Simulation summary

tetragonal Fe$_{3}$Al$_{4}$ (100) (I4/mmm), 4.5 Å thick layer; LDA+SOC; net magnetic moment 0.8 μB per atom
Fe2Co2PtNi (P-3m1), (10-10) surface, 14.0 Å film; r²SCAN+rVV10; net magnetic moment 1.9 μB per atom
monoclinic Cr$_{3}$CoTe$_{8}$ (C2/m); r²SCAN+rVV10; net magnetic moment 0.7 μB per atom
LiVTiSe4 (Cm), (010) surface, 5.2 Å film; DFT (LDA); net magnetic moment 0.1 μB per atom
triclinic Co$_{2}$Pt$_{3}$NiCuAu (P$\bar{1}$); HSE12; net magnetic moment 0.7 μB per atom
monoclinic LiMnF$_{4}$ (010) (P2$_{1}$/c), 7.0 Å thick layer; r²SCAN+rVV10; net magnetic moment 0.7 μB per atom
tetragonal Fe$_{3}$Pt$_{2}$Ni (110) (P4/mmm), 11.2 Å thick layer; DFT-r2SCAN; net magnetic moment 1.8 μB per atom
monoclinic CaV$_{3}$O$_{8}$ (C2/m); LDA+U; net magnetic moment 0.1 μB per atom